{"formula": "tantalum niobium sulfide TaNbS₅", "sg": "Pmn2₁", "xc": "PBE", "crystallographic density D_x [g/cm3]": 3.193, "mean nearest-neighbour distance [Å]": 2.266, "a-axis lattice constant [Å]": 4.598, "b-axis lattice constant [Å]": 6.764, "unit cell dimension c [Å]": 14.52, "mean first-shell distance ⟨R⟩ for the S site [Å]": 2.517}
{"formula": "NbSiC₂", "sg": "R3m", "xc": "PBEsol", "crystallographic density D_x [g/cm3]": 4.960, "mean nearest-neighbour distance [Å]": 1.953, "a-axis lattice constant [Å]": 3.184, "unit cell dimension c [Å]": 16.59, "mean distance d_avg of the 4 nearest atoms from the Nb site [Å]": 2.074}
{"formula": "YSc₃AlInP₆", "sg": "Pmm2", "xc": "PBEsol", "crystallographic density D_x [g/cm3]": 4.005, "mean nearest-neighbour distance [Å]": 2.631, "a-axis lattice constant [Å]": 3.774, "b-axis lattice constant [Å]": 5.377, "unit cell dimension c [Å]": 11.27, "mean distance d_avg of the 6 nearest atoms from the P site [Å]": 2.672}
{"formula": "AuAgSb3", "sg": "C2", "xc": "PBEsol", "crystallographic density D_x [g/cm3]": 9.191, "mean nearest-neighbour distance [Å]": 2.772, "a-axis lattice constant [Å]": 6.468, "b-axis lattice constant [Å]": 11.60, "unit cell dimension c [Å]": 6.455, "cell angle beta (conventional cell) [deg]": 90.89}
{"formula": "ScNbB4", "sg": "Pmmm", "xc": "PBE", "crystallographic density D_x [g/cm3]": 5.300, "mean nearest-neighbour distance [Å]": 2.015, "a-axis lattice constant [Å]": 3.101, "b-axis lattice constant [Å]": 3.397, "unit cell dimension c [Å]": 5.386, "mean distance d_avg of the 12 nearest atoms from the Nb site [Å]": 2.467}
{"formula": "lanthanum zirconium tantalum oxide LaZrTaO₆", "sg": "P312", "xc": "PBE", "crystallographic density D_x [g/cm3]": 6.381, "mean nearest-neighbour distance [Å]": 2.071, "a-axis lattice constant [Å]": 5.444, "unit cell dimension c [Å]": 5.142, "mean distance d_avg of the 6 nearest atoms from the Zr site [Å]": 2.106}
{"formula": "gold vanadium oxide AuVO₂", "sg": "R3̄m", "xc": "PBE", "crystallographic density D_x [g/cm3]": 7.220, "mean nearest-neighbour distance [Å]": 2.156, "a-axis lattice constant [Å]": 2.828, "unit cell dimension c [Å]": 27.89, "mean distance d_avg of the 6 nearest atoms from the V site [Å]": 1.932}
{"formula": "Ga₃PAsSb", "sg": "Cm", "xc": "PBE", "crystallographic density D_x [g/cm3]": 4.880, "mean nearest-neighbour distance [Å]": 2.461, "a-axis lattice constant [Å]": 21.39, "b-axis lattice constant [Å]": 4.124, "unit cell dimension c [Å]": 7.145, "cell angle beta (conventional cell) [deg]": 109.4}
{"formula": "YTlO3", "sg": "R32", "xc": "PBEsol", "crystallographic density D_x [g/cm3]": 7.841, "mean nearest-neighbour distance [Å]": 2.219, "a-axis lattice constant [Å]": 5.720, "unit cell dimension c [Å]": 15.30, "mean distance d_avg of the 6 nearest atoms from the Tl site [Å]": 2.305}
{"formula": "cubic BaF2", "sg": "Fm-3m", "measured": "density = 4.89 g/cm³ (printed as specific gravity)", "xc": "PBE", "crystallographic density D_x [g/cm3]": 4.696, "mean nearest-neighbour distance [Å]": 2.720, "mean distance d_avg of the 8 nearest atoms from the Ba site [Å]": 2.720}
{"formula": "Pb2SeTe", "sg": "R-3m", "xc": "PBEsol", "crystallographic density D_x [g/cm3]": 8.370, "mean nearest-neighbour distance [Å]": 3.101, "a-axis lattice constant [Å]": 4.434, "unit cell dimension c [Å]": 21.71, "mean distance d_avg of the 6 nearest atoms from the Pb site [Å]": 3.136}
{"formula": "Cd4SSe2Te", "sg": "Pm", "xc": "PBEsol", "crystallographic density D_x [g/cm3]": 5.567, "mean nearest-neighbour distance [Å]": 2.601, "a-axis lattice constant [Å]": 7.057, "b-axis lattice constant [Å]": 4.327, "unit cell dimension c [Å]": 7.496, "cell angle beta (conventional cell) [deg]": 90.12}
{"formula": "magnesium gold carbide MgAu₂C₂", "sg": "P3̄m1", "xc": "PBE", "crystallographic density D_x [g/cm3]": 10.16, "mean nearest-neighbour distance [Å]": 2.276, "a-axis lattice constant [Å]": 3.734, "unit cell dimension c [Å]": 5.986, "mean distance d_avg of the 4 nearest atoms from the Au site [Å]": 2.249}
{"formula": "HgSe", "sg": "P63mc", "measured": "HgSe (sphalerite, F-43m): density = 8.25 g/cm³", "xc": "PBEsol", "crystallographic density D_x [g/cm3]": 7.999, "mean nearest-neighbour distance [Å]": 2.661, "a-axis lattice constant [Å]": 4.345, "unit cell dimension c [Å]": 21.30, "mean distance d_avg of the 4 nearest atoms from the Se site [Å]": 2.661}
{"formula": "ordered BaZr₀.₅Ti₀.₅O₃", "sg": "P4mm", "case": "starting from the monoclinic Cm structure", "xc": "PBE", "crystallographic density D_x [g/cm3]": 5.902, "mean nearest-neighbour distance [Å]": 2.159, "a-axis lattice constant [Å]": 5.810, "unit cell dimension c [Å]": 4.249, "minimum nearest-neighbour distance for Ti [Å]": 1.804}
{"formula": "CsPbF3", "sg": "Amm2", "measured": "CsPbF3 (Pm-3m): density = 6 g/cm³", "xc": "PBE", "crystallographic density D_x [g/cm3]": 5.691, "mean nearest-neighbour distance [Å]": 2.600, "a-axis lattice constant [Å]": 4.926, "b-axis lattice constant [Å]": 9.700, "unit cell dimension c [Å]": 9.701, "minimum nearest-neighbour distance for Pb [Å]": 2.454}